First-principles data

## [In(NH3)2(H2O)4]³⁺(aq) ⇌ [In(NH3)2(OH)(H2O)3]²⁺(aq) + H⁺(aq)
ωB97M-V/SMD//B3LYP-D4 with 12 explicit outer waters results
remark: this method missed its lab check; the method's mean absolute error on like measurements is 1.6 log units
pKa value at 25 °C: 1.4
ΔG°_rxn(25 °C): 8.0 kJ/mol

## a free-standing (01-11) film of 4 cation layers cut from hexagonal (P-3m1) La2O3, indexed on a 3.9 × 3.9 × 6.1 Å cell, bare
r²SCAN+rVV10 results
remark: not checked against measurements
mean bond distance from surface O to its 3 nearest-neighbor cations: 2.35 angstrom
average q_Bader of surface O bound to 3 cations: -1.37 e
mean bond distance from surface O to its 4 nearest-neighbor cations: 2.35 angstrom
average q_Bader of surface O bound to 4 cations: -1.34 e
mean bond distance from surface O to its 5 nearest-neighbor cations: 2.70 angstrom
average q_Bader of surface O bound to 5 cations: -1.44 e

## amorphous In-Ga-Zn-O (In:Ga:Zn = 2:1:2), O atom (neighbours Zn at 1.95 Å (which has 4 O), In at 2.06 Å (5 O), In at 2.16 Å (5 O), In at 2.64 Å (6 O)), defect-free, melt-quenched sample 4, broadened by 1 eV, energy scale aligned to the experimental peak of ZnO
r²SCAN with a full core hole results
remark: not checked against measurements; a learned potential made the glass
O K-edge absorption cross section at the 1st of 3 peaks: 0.95 Mb
O K-edge XAS intensity at the top of peak 2 of 3 (as a cross section): 0.73 Mb
σ_abs at the 3rd of 3 O K-edge peaks: 0.75 Mb

## e + MoOCl(OH) → Cl + MoO(OH)+ + 2e (dissociative ionization, gas phase)
PBE0-D3(BJ)//ωB97X-D3(BJ) results
remark: not checked against measurements
thermochemical onset at 0 K: 12.27 eV